Ru on Si's site in 3C-SiC [F-43m] (3C polytype, charge +1, spin 1/2, about D2d symmetry, nucleus: Si with 4 C at 1.88 to 1.90 Å, 3.12 Å from the atom with the most spin, mean of 8 alike) was studied in HSE06 hybrid DFT (remark: the isotropic part lacks core polarization), where its ²⁹Si isotropic hyperfine coupling constant equals -6.44 MHz and its ²⁹Si anisotropic hyperfine parameter b (with A∥ = a + 2b) equals -1.22 MHz.
A substitutional Ag impurity in diamond cubic Si [Fd3̄m, #227] (charge +1, spin 1, about Cs symmetry, nucleus: Si with 3 Si at 2.33 to 2.36 Å and 1 Ag at 2.47 Å, 4.12 Å from the atom with the most spin, mean of 2 alike) was studied in HSE06 hybrid DFT (remark: the ground state is unsure; the isotropic part lacks core polarization), where its ²⁹Si isotropic hyperfine coupling constant equals -43.6 MHz and its ²⁹Si anisotropic hyperfine parameter b (with A∥ = a + 2b) equals -17.3 MHz.